We ran WC on Y3RhAgPdGa3 (#174) and found that its N(E) within ~0.4 eV of E_F is 0.712 states/eV per atom.
When Sr2Pt2GaAl (Ibam) is calculated with HSE06 hybrid DFT, the N(E) within ~0.4 eV of E_F is 0.459 states/eV per atom.
We ran r2SCAN meta-GGA on a Zn-for-Ga substitution in Zr4GaGe7 (#5) (1 of 4 replaced) and found that its N(E) within ~0.4 eV of E_F is 0.234 states/eV per atom.
We ran DFT (PBEsol) on a neutral Ni vacancy in Sc2NiGa (P4/mmm) (32-atom cell) and found that its N(E) within ~0.4 eV of E_F is 0.659 states/eV per atom.
We ran r2SCAN meta-GGA on a Ru-for-In substitution in InBi (#129) (1 of 16 replaced) and found that its N(E) within ~0.4 eV of E_F is 0.408 states/eV per atom.
We ran r2SCAN+SOC on a Zn-for-Ga substitution in Ca5Ga2Al (#69) (1 of 8 replaced) and found that its N(E) within ~0.4 eV of E_F is 0.755 states/eV per atom.
We ran DFT (PBEsol) on a Bi-for-Pb substitution in Pb2CdS2Se (#139) (1 of 10 replaced) and found that its N(E) within ~0.4 eV of E_F is 0.160 states/eV per atom.
We ran BEEF-vdW on MoAl5 (#182) and found that its N(E) within ~0.4 eV of E_F is 0.205 states/eV per atom.
When Pt9CuSn2 (#123) is calculated with rev-vdW-DF2, the N(E) within ~0.4 eV of E_F is 0.758 states/eV per atom.
We ran TASK on a neutral W self-interstitial in HfWRuC (#187) (32-atom simulation cell) and found that its N(E) within ~0.4 eV of E_F is 0.483 states/eV per atom.
When a neutral Hf-on-Ni antisite in HfPtNi4 (F-43m) (24-atom cell) is calculated with r2SCAN meta-GGA, the N(E) within ~0.4 eV of E_F is 0.826 states/eV per atom.
When ScNi2Si (#194) is calculated with HSE12, the N(E) within ~0.4 eV of E_F is 0.335 states/eV per atom.
When a W-for-Nb substitution (next to 2 Cu and 12 Nb) in Nb3Cu2 (#139) (1 of 15 replaced) is calculated with HSE06 hybrid DFT, the N(E) within ~0.4 eV of E_F is 0.389 states/eV per atom.
We ran r2SCAN+SOC on a Cd-for-Ti substitution in CsCl-type TiRu (1 of 16 replaced) and found that its N(E) within ~0.4 eV of E_F is 0.269 states/eV per atom.
We ran DFT (PBEsol) on a Cu-for-Pt substitution (site 2 of 4) in Zr2Pt9Sn (#123) (1 of 18 replaced) and found that its N(E) within ~0.4 eV of E_F is 0.294 states/eV per atom.
When NbAl4 (#8) is calculated with WC, the N(E) within ~0.4 eV of E_F is 0.442 states/eV per atom.
We ran DFT (PBEsol) on Re substituting for V in A15 V3Au (Pm-3n) (1 in 24) and found that its N(E) within ~0.4 eV of E_F is 1.353 states/eV per atom, its spin polarization ratio near the Fermi energy is 1.30 %, its total magnetization of the cell is 2.614 μB and its largest on-site spin moment is 0.198 μB.
We ran DFT (PBEsol) on a Ni-for-Rh substitution (site 1 of 2) in V5Rh4Pd (#123) (x_Ni = 25%) and found that its N(E) within ~0.4 eV of E_F is 1.085 states/eV per atom.
When neutral interstitial H in ZrTa2AlC2 (#194) (48-atom simulation cell) is calculated with DFT (PBEsol) (remark: doubtful: the average over energy may be far from the value at the Fermi level itself, and can even change the other way), the N(E) within ~0.4 eV of E_F is 0.279 states/eV per atom.
When CeNiB4 (#139) is calculated with r2SCAN meta-GGA, the N(E) within ~0.4 eV of E_F is 0.855 states/eV per atom.
When a P-for-O substitution in Zr4C3O (#65) (1 of 4 replaced) is calculated with HSE06 hybrid DFT, the N(E) within ~0.4 eV of E_F is 0.200 states/eV per atom.
We ran DFT (PBEsol) on a Bi-for-Nb substitution (next to 5 Au and 9 Nb) in Nb3Au2 (#139) (1 of 15 replaced) and found that its N(E) within ~0.4 eV of E_F is 0.671 states/eV per atom.
We ran DFT (PBEsol) on the neutral C vacancy in Zr2CS MAX phase (32-atom simulation cell) (remark: doubtful: the average over energy may be far from the value at the Fermi level itself, and can even change the other way) and found that its N(E) within ~0.4 eV of E_F is 0.337 states/eV per atom.
We ran HSE06 hybrid DFT on a neutral W-on-vanadium antisite defect (site 2 of 3) in V5W11 (#123) (32-atom simulation cell) and found that its N(E) within ~0.4 eV of E_F is 0.375 states/eV per atom.
We ran DFT (PBEsol) on CaInGe (P63/mmc) and found that its N(E) within ~0.4 eV of E_F is 0.217 states/eV per atom, its Hill-averaged shear modulus G_H is 26.28 GPa, its polycrystalline Young's modulus (Hill) is 66.27 GPa, its elastic constant C11 is 91.88 GPa, its elastic constant C12 is 46.45 GPa and its elastic constant C13 is 29.45 GPa.
We ran rev-vdW-DF2 on Ti substituting for Hf in HfCoGe2 (P4/nmm) (1 in 8) and found that its N(E) within ~0.4 eV of E_F is 0.553 states/eV per atom.
We ran MS-B86bl on Nb2PtRh5 (#123) (distant dopant pair) (remark: doubtful: the average over energy may be far from the value at the Fermi level itself, and can even change the other way) and found that its N(E) within ~0.4 eV of E_F is 0.549 states/eV per atom.
We ran r2SCAN meta-GGA on a Li-for-Pd substitution (site 2 of 3) in La2Pd4AuSb3 (#21) (1 of 12 replaced) and found that its N(E) within ~0.4 eV of E_F is 0.389 states/eV per atom.
We ran r2SCAN+rVV10 on a Ti-for-Hf substitution in Hf2Ta3Nb3C8 (#12) (1 of 4 replaced) and found that its N(E) within ~0.4 eV of E_F is 0.305 states/eV per atom.
We ran HSE12s on a Pd-for-Ag substitution (next to 10 Ag and 2 Pt) in PtAg8 (#139) (1 of 24 replaced) and found that its N(E) within ~0.4 eV of E_F is 0.207 states/eV per atom.
When a Cr-for-Ni substitution in NiSi2 (#225) (1 of 16 replaced) is calculated with HSE06 hybrid DFT (remark: doubtful), the N(E) within ~0.4 eV of E_F is 0.204 states/eV per atom.
When a neutral Mg-on-Zr antisite defect (12-fold site) in MgZr6Bi2 (#157) (27-atom simulation cell) is calculated with r2SCAN+SOC, the N(E) within ~0.4 eV of E_F is 0.736 states/eV per atom.